Calculated properties

Cd2Hg3S3Se2 (Imm2) | DFT (PBEsol) | average volume per atom 26.4 A^3/atom